Calculated properties

Calculations on trisodium phosphate in I-42m, no. 121 with r2SCAN yield an electronic permittivity of 2.18, a lowest optical vibration at Γ of 131 cm⁻¹, a highest vibration at Γ, with the longitudinal shift of 1081 cm⁻¹ and a mean frequency of the polar vibrations of 225 cm⁻¹.
With r2SCAN, we obtain for BiAsO$_{3}$ in P2$_{1}$/c, no. 14 an electronic permittivity of 5.02.